Within PBEsol, AsGa2InN2 (space group Imm2) is found to have a lowest optical phonon frequency at Γ (imaginary shown as negative) of 74.96 cm-1.
Mo2SSe2Te (space group P3m1) was studied in r²SCAN+rVV10, where its lowest optical phonon frequency at Γ (imaginary shown as negative) equals 23.46 cm-1.
Within rVV10, Sn2NbTe2 (space group I4/mmm) is found to have a lowest optical phonon frequency at Γ (imaginary shown as negative) of 56.11 cm-1.
Si5C (space group P3m1) (+1.6% biaxial strain in the (0001) plane, other dimensions held) was studied in MACE-MPA-0 (machine-learned potential), where its lowest optical phonon frequency at Γ (imaginary shown as negative) equals 100.3 cm-1.
Within r2SCAN, NaMgAsO4 (space group I-4) (at 20 GPa) is found to have a lowest optical phonon frequency at Γ (imaginary shown as negative) of 206.7 cm-1.
As3GaIn6P4 (space group R3m) was studied in SevenNet-l3i5 (machine-learned potential), where its lowest optical phonon frequency at Γ (imaginary shown as negative) equals 29.91 cm-1.
Within PET-MAD-S 1.6 (machine-learned potential), KP2Pt2 (space group I4/mmm) is found to have a lowest optical phonon frequency at Γ (imaginary shown as negative) of 14.26 cm-1.
Within MACE-MPA-0 (machine-learned potential), Cd2O3Zn (space group Cc) is found to have a lowest optical phonon frequency at Γ (imaginary shown as negative) of 51.87 cm-1.
CdIrRhTi (space group F-43m) was studied in PET-OMat-S (machine-learned potential), where its lowest optical phonon frequency at Γ (imaginary shown as negative) equals 151.2 cm-1.
Within HSE06, AgRuZn2 (space group Fm-3m) is found to have a lowest optical phonon frequency at Γ (imaginary shown as negative) of 158.7 cm-1.
Within HISS, MoIr3 (space group P63/mmc) is found to have a lowest optical phonon frequency at Γ (imaginary shown as negative) of 108.5 cm-1.
Within CAM-B3LYP, HgSSe4Zn4 (space group R3m) is found to have a lowest optical phonon frequency at Γ (imaginary shown as negative) of 28.67 cm-1.
IrMnNiPt (space group Pmmm) was studied in PBEsol, where its lowest optical phonon frequency at Γ (imaginary shown as negative) equals 120.3 cm-1.
Within PBEsol, CsO2Y (space group P6_3/mmc) is found to have a lowest optical phonon frequency at Γ (imaginary shown as negative) of -78.19 cm-1, a mean clamped-ion dielectric constant of 4.013 and an isotropically averaged refractive index n(λ → ∞) of 2.003.
Within PBEsol, C2Lu3 (space group P-3m1) is found to have a lowest optical phonon frequency at Γ (imaginary shown as negative) of 52.24 cm-1.
Al4GaNi (space group P4/mmm) (at the lattice parameters of NiAl4Si) was studied in r2SCAN, where its lowest optical phonon frequency at Γ (imaginary shown as negative) equals 156.8 cm-1.